Crystal, Symmetry, System, Method, Remark, Result
amorphous 2:2:1 indium-gallium-zinc oxide, -, "H atom (neighbours In at 1.87 Å (which has 5 O), In at 2.03 Å (5 O); nearest O at 2.55 and 2.76 Å) at interstitial H (charge -1; as H on metal; nearest metals In at 1.9 Å, In at 2.0 Å, In at 2.8 Å, In at 3.1 Å and In at 3.4 Å)", DFT-r2SCAN, "such values missed their lab check, which had only other elements; a learned potential made the glass; usually not the lowest form at this charge", quadrupole coupling C_Q of ²H 0.057 MHz; field-gradient asymmetry η 0.11
β-gallia, C2/m, "substitutional cobalt on the gallium site, charge -1, spin 3/2, on the Ga site with 6 O at a mean 2.00 Å, about Cs symmetry, nucleus: Ga with 4 O at 1.84 Å, 3.44 Å from the atom with the most spin, mean of 2 alike", DD-PBE0 on HSE06 geometries, -, quadrupole coupling eQVzz/h of ⁶⁹Ga -15.5 MHz; net spin on the atom (in its Voronoi cell) 0.002 electrons
surface reaction HI* + Cl* → HCl* + I* on the Cu(111) surface, -, -, harmonic transition-state theory on rev-vdW-DF2, "this method missed its lab check on barriers; no saddle, as the path falls straight to the products", "log10 of the forward rate constant in s⁻¹ (200 °C, per site at unit coverages) 13.0; log10 of the forward rate constant in s⁻¹ (300 °C, per site at unit coverages) 12.7; log10 of the forward rate constant in s⁻¹ (400 °C, per site at unit coverages) 12.5; log10 of the backward rate constant in s⁻¹ (300 °C, per site at unit coverages) 8.0"
a stack of pseudomorphic In0.5Al0.5As on In0.5Ga0.5As(001), -, interface 2, DFT-r2SCAN, the alloy is an ordered stand-in; not checked against measurements, conduction band offset (CBM of In0.5Al0.5As less that of In0.5Ga0.5As) 0.66 eV
a-SiO2 (4.1 OH/nm²), -, "reaction O-[C4H12NSi]* + Hf(OiPr)4 → O-Hf(OiPr)3* + [C4H12NSi]OiPr (Hf(OiPr)4 = tetraisopropoxohafnium) at a full inhibitor layer of bis(dimethylamino)dimethylsilane (bound by SiMe2(NMe2)2 + H* → SiC4H12N* + C2H7N; 2.1 per nm²), 10 Pa gas pressure, 1.45 nm² cell", transition-state theory on ωB97M-V//r²SCAN+rVV10, not checked against measurements; an unconfirmed saddle; one patch of a glass that a learned potential made; the slab has a lower form; with estimated vibrations, "log10 of the net rate per site in s⁻¹, ignoring competing reactions (150 °C) -8.4; log10 of the net rate per site in s⁻¹, ignoring competing reactions (250 °C) -7.7; log10 of the net rate per site in s⁻¹, ignoring competing reactions (350 °C) -7.3"
"InGaZnO4 (amorphous, low density, 5.53 g/cm³)", -, "Ga atom (bonded to 4 O; to 5 O without the defect; 3.02 Å from the defect) at interstitial H (charge -1; as a hydroxyl; nearest metals In at 2.5 Å, In at 2.7 Å, Ga at 2.9 Å, In at 3.0 Å and Ga at 3.0 Å)", LAK on r²SCAN geometries, "such values missed their lab check; a learned potential made the glass; it may ionize in a larger cell; metals trap two of the electrons, and in HSE06 such forms are almost never as stable as charge +1", quadrupole coupling C_Q of ⁷¹Ga 17.0 MHz
elementary step N2H4* → NH2NH* + H* on Mo(110) precovered with 1.7 cyclopentadienyl groups per nm², -, cell cross-section 1.75 nm^2, rev-vdW-DF2, not checked against measurements, reaction energy (each species adsorbed separately) -1.30 eV
reaction cyclo[CH2CH2CH2CH2CHCH]* → cyclo[CH2CH2CH2CHCHCH]* + H* on Al-terminated Al3Ti(110), -, -, harmonic transition-state theory on rev-vdW-DF2, this method missed its lab check on barriers; a lower minimum than the products' lies just after the saddle, "log10 of the backward rate constant in s⁻¹ (300 °C, per site at unit coverages) 5.4"
elementary step NH3* → NH2* + H* on NH-covered Ir(111) with 5.8 preadsorbed NH per nm², -, cell cross-section 1.03 nm^2, harmonic transition-state theory on rev-vdW-DF2, this method missed its lab check on clean surfaces' barriers, "log10 of the forward rate constant in s⁻¹ (200 °C) 3.4; log10 of the forward rate constant in s⁻¹ (300 °C) 5.0; log10 of the forward rate constant in s⁻¹ (400 °C) 6.1; log10 of the backward rate constant in s⁻¹ (300 °C, per site at unit coverages) 7.7; log10 of the reaction probability per collision from the gas (300 °C, if the layer doesn't block it) -5.8"
clean (110) surface of tungsten, -, "reaction MoF6 → MoF5* + F* at a full inhibitor layer of aniline (bound by aniline → C6H6N* + ½ H2; 2.0 per nm²), simulation cell cross-section 1.48 nm²", r²SCAN+rVV10, an unconfirmed saddle, reacting Mo-F distance at the transition state 2.62 Å; reacting F-W distance at the transition state 2.12 Å
free-standing (001) slab of monoclinic (P21/c) ZrO2 with 8 cation layers, -, adsorbate-free, PBEsol on r²SCAN+rVV10 geometries, not checked against measurements, surface energy (mean of both faces) 1.55 J/m²; energy relative to the bulk monoclinic (P21/c) phase 324.9 meV per cation; magnitude of the difference between its faces' vacuum levels 0.00 eV
the gas-phase dissociative ionization e⁻ + MoH(CO)3 → Mo(CO)3 + H⁺ + 2 e⁻, -, -, B2GP-PLYP-D3(BJ)//ωB97X-D3(BJ), not checked against measurements, thermochemical threshold energy at 0 K 15.08 eV